InGaN₂ (R3m, rhombohedral), +1.2% uniaxial strain along [0001] by DFT-PBEsol -> avg. transverse strain εT -0.281 %
ScAlN2 (R3m), -0.8% uniaxial strain along [1-100] by DFT-PBEsol -> avg. transverse strain εT 0.233 %